Simulation summary

* dissociation of adsorbed CH3OH into adsorbed CH3O and H on Ru(10-15) at an EtCp precoverage of 1.8 nm⁻², lateral cell area: 1.69 nm²: harmonic transition-state theory on r²SCAN+rVV10//rev-vdW-DF2 (remark: the same calculation in rev-vdW-DF2 missed its lab check on clean surfaces' barriers) log10 of the forward rate constant in s⁻¹ at 200 °C 9.6, log10 of the forward rate constant in s⁻¹ at 300 °C 10.2, log10 of the forward rate constant in s⁻¹ at 400 °C 10.6, log10(k_rev/s⁻¹) at 300 °C, per site at unit coverages -1.1
* attack of two HF on the Si–N bond of Si(OSiH3)2(NH2)–NHSiH3 (SiON cluster model) in water, microsolvated by 3 additional H2O, c(preassociated etchant) = 1 mol/L, associative path: r²SCAN-D4/SMD//B3LYP-D4 (remark: this method missed its lab check) Gibbs free energy change from the separated reactants to the product complex at 25 °C -65.9 kJ/mol